According to PBEsol, PtGa [P63/mmc] (on the lattice of PtSn) has a phonon-limited in-plane resistivity ρab at 300 K of 12.91 uOhm cm, an e-ph resistivity at 300 K (I ∥ c) of 29.00 uOhm cm, a dimensionless electron–phonon coupling λel-ph of 0.510 and an electron mean free path λ (300 K) of 9.070 nm.